Calculated properties

monoclinic ZrCoSi (P2_1/m, monoclinic), (010) face, slab thickness = 3.8 Å / HSE06 (remark: doubtful) / calculated band gap 0.4 eV
tetragonal HfMo2Ga2 (P4/mbm, tetragonal) / r2SCAN / volume 16 Å³ per atom
rhombohedral CsLi2BiBr6 (R-3, rhombohedral) / PBEsol / elastic Debye temperature 127.5 K
rhombohedral CoPt4 (R-3m, rhombohedral), (10-11) face, slab thickness = 7.1 Å / r2SCAN / density of states within about 0.2 eV of the Fermi level 1.229 states/eV per atom / spin polarisation near the Fermi level -27.49 % / largest spin moment on one atom 2.288 μB
orthorhombic SrAgZn2In (Imm2, orthorhombic) / PBEsol / lowest optical phonon at the zone centre (negative if imaginary) 69.58 cm⁻¹
orthorhombic PbSnTeS (Pmmm, orthorhombic) / MS1 / energy of formation -0.3 eV per atom
L21 MnCo2Ge, point defect Al_Mn, 12.5% Al-doped / OFR2 / density of states within about 0.4 eV of the Fermi level 0.346 states/eV per atom / spin polarisation near the Fermi level 80.68 % / net spin moment of the cell 36.02 μB / largest spin moment on one atom 3.125 μB
rhombohedral Sc2BiSe (R3m, rhombohedral), (11-20) face, slab thickness = 5.8 Å / PBEsol / surface energy 1.0 J/m²
orthorhombic NbO2I (Pnma, orthorhombic) / TASK / onset of strong absorption (10 per μm) 2.874 eV / reflectance at 589 nm 17.92 % / refractive index at 589 nm 2.435 / extinction coefficient at 589 nm 0.261 / refractive index at 193 nm 1.974 / extinction coefficient at 193 nm 1.368
rhombohedral InB4N4P (R3m, rhombohedral), point defect v_B^0 (site 1 of 4), pure-element reservoirs, 40-atom supercell / WC (remark: doubtful: it includes the strain energy of another functional's geometry) / defect formation energy 2.1 eV
tetragonal MoRh4 (I4/mmm, tetragonal) / PET-OMat-S (machine-learned potential) / bulk modulus 240 GPa
Fe2CoPd3 (P4/mmm), (110) surface, 11.2 Å film / PBEsol / net moment 1.5 μB per atom